Simulation summary

Calculations on UNS (P4/nmm) with r2SCAN+rVV10 yield a calculated bandgap energy of 0.00 eV.
With PBE, we obtain for CaNiAl3Si (Cmcm) a net magnetization of 0.00 μ_B/atom.
Calculations on TlBiSe2 (R-3m) with PBE yield a calculated E_g^dir of 0.71 eV.
With r2SCAN+rVV10, we obtain for IrSBr (R-3) a calculated bandgap energy of 1.38 eV.